Simulation summary

HfSn<sub>3</sub>S<sub>3</sub>Se<sub>5</sub> [No. 156], Cl on the S site (site 3 of 3), 1 in every 9 substituted by PET-OMat-S+D3(BJ) (machine-learned potential) → substitution energy -0.6 eV
Rb<sub>4</sub>OBr<sub>2</sub> [No. 139] by LDA → formation energy -1.8 eV per atom
HgP2 [P43212] by PET-MAD-S 1.6 (machine-learned potential) → lowest optical phonon at the zone centre (negative if imaginary) 28.13 cm⁻¹
CaIn<sub>2</sub>Zn<sub>4</sub> [No. 139] by r²SCAN (remark: doubtful) → density of states within about 0.4 eV of the Fermi level 0.347 states/eV per atom